First-principles data

| crystal | case | functional | remark | reaction energy (each species adsorbed separately) [eV] |
|---|---|---|---|---|
| the reaction Mo(CH2CHCH2)(Cp)* → Mo(CH2CHCH2)* + (Cp)* on Mo(111) | - | RPBE//rev-vdW-DF2 | this method puts whole depositions too far uphill | -0.64 |
| scission of surface-bound RuCl2(CO)2 into surface-bound RuCl2(CO) and CO on Ru(0001) predosed with O to 9.8 atoms/nm² | simulation cell of 1.02 nm² in the surface plane | rev-vdW-DF2 | this method puts whole depositions too far uphill; the layer rearranges into a higher form than its reference, and a lower one may exist | -0.24 |